Task: estimate the r2SCAN+rVV10 result for a free-standing Hf0.5Zr0.5O2 slab (parent phase: monoclinic P21/c, orientation: (-111), cation layers: 6) (Hf and Zr in alternate planes, bare, doped with 1 N for O and 1 F for O per 44 Å² cell, dopants in the second cation layer) (remark: not checked against measurements).
Answer: mean number of cations bound to F 3, mean bond length of F 2.200 Å, mean Bader charge of F -0.79 e, mean number of cations bound to N 4, mean bond length of N 2.140 Å and mean Bader charge of N -1.68 e